[DD-PBE0 on HSE06 geometries] MgO (space group Fm-3m, No. 225), substitutional Fe impurity at the Mg site (Fe_Mg), charge 0, spin 2, about C2h symmetry, nucleus: Mg with 6 O at 2.09 to 2.10 Å, 4.22 Å from the atom with the most spin, mean of 2 alike: magnesium-25 quadrupole coupling constant eQV_zz/h = -0.22 MHz, site spin magnetisation (Voronoi-cell integration) = 0.003 electrons